Simulation summary

| Crystal | Symmetry | Case | Functional | Remark | Surface energy σ [J/m2] |
|---|---|---|---|---|---|
| L12 Cu3Pd | Pm-3m | (311)-oriented surface, film 4.4 angstroms in thickness | PBEsol | - | 1.94 |
| Ru3Ir2Ni | P3m1 | (11-20) surface, 4.0 Å film | HSE06 | doubtful: it includes the strain energy of another functional's geometry | 3.17 |
| V5Al3 intermetallic | I4/mmm | (100)-oriented surface, film 9.1 angstroms in thickness | HSE06 | doubtful: it includes the strain energy of another functional's geometry | 2.18 |
| BiSrBS4 | C2/m | (110)-oriented surface, film 11.2 angstroms in thickness | PET-MAD-S 1.6+D3(BJ) (machine-learned potential) | doubtful: the cell, or its vacuum, may be too small for this result | 0.50 |
| sodium lithium zinc selenide (NaLiZnSe2) | C2/m | (010)-oriented surface, film 4.0 angstroms in thickness | AM05 | doubtful: it includes the strain energy of another functional's geometry | 0.44 |
| Au2Al | Pnma | (100) surface, 10.2 Å film | SOGGA | doubtful: it includes the strain energy of another functional's geometry | 1.46 |
| Ba3RhC3N3 | P63/m | (0001) surface, 11.5 Å film | HISS | doubtful: it includes the strain energy of another functional's geometry | 0.56 |
| IrRhGe4 | I41/amd | (110) surface, 8.3 Å film | PBEsol | - | 1.20 |
| Tl4InI5 | Immm | (010) surface, 13.7 Å film | r²SCAN | - | 0.08 |
| Sr2Pd4As3 | I-4m2 | (100) surface, 4.3 Å film | PBEsol | - | 1.10 |
| ordered ScAs0.5Sb0.5 | P4/mmm | (110)-oriented surface, film 16.9 angstroms in thickness | optB86b-vdW | doubtful: it includes the strain energy of another functional's geometry | 0.74 |
| vanadium germanide (VGe2) | I4/mmm | (100)-oriented surface, film 6.5 angstroms in thickness | HSEsol | doubtful: it includes the strain energy of another functional's geometry | 2.00 |
| HfVAu4 intermetallic | P4/mmm | (110)-oriented surface, film 9.8 angstroms in thickness | PET-OMat-S (machine-learned potential) | - | 1.14 |
| Cu5GaAl2 intermetallic | I4/mmm | (100)-oriented surface, film 6.3 angstroms in thickness | r²SCAN | - | 1.22 |
| Zr2ZnAl intermetallic | Amm2 | (010)-oriented surface, film 6.7 angstroms in thickness | LDA | doubtful: it includes the strain energy of another functional's geometry | 1.84 |
| calcium nickel oxide (CaNiO3) | R-3c | (11-20)-oriented surface, film 10.6 angstroms in thickness | HSE06 | doubtful: it includes the strain energy of another functional's geometry | 0.97 |
| VMoAs4 | Cm | (010) surface, 9.8 Å film | r²SCAN | - | 1.45 |
| Ti3MoAl2 intermetallic | P-3m1 | (10-10)-oriented surface, film 11.6 angstroms in thickness | MACE-MPA-0 (machine-learned potential) | - | 1.98 |
| Ruddlesden-Popper Sr2TiO4 | I4/mmm | (100) surface, 7.7 Å film | MS-B86bl | doubtful: it includes the strain energy of another functional's geometry | 0.88 |
| AgMnO4 | P21/c | (010) surface, 4.2 Å film | r²SCAN | - | 0.24 |
| La3NTeSe | P21/m | (010)-oriented surface, film 6.3 angstroms in thickness | PBEsol | - | 0.91 |
| Ti3MoCu2 intermetallic | P4/mmm | (110)-oriented surface, film 8.9 angstroms in thickness | LDA | doubtful: it includes the strain energy of another functional's geometry | 2.26 |
| TaAuAg intermetallic | P4/nmm | (110)-oriented surface, film 4.0 angstroms in thickness | EAM (force field) | - | 1.31 |
| rubidium cadmium oxide (Rb2CdO2) | Pbcn | (001)-oriented surface, film 6.3 angstroms in thickness | r²SCAN | - | 0.30 |